Crystal, Symmetry, System, Theory, Result
MgCdZn4S6, R3m, -0.5% biaxial strain in the (11-20) plane, DFT-LDA, calculated lowest direct band-gap energy E_dir 1.617 eV
Ca₂SeTe, P4mm, "P4mm chemical order, 50% hetero-pairs", DFT (PBEsol), total-energy difference E − E(ordered P4/nmm) 8.772 meV/atom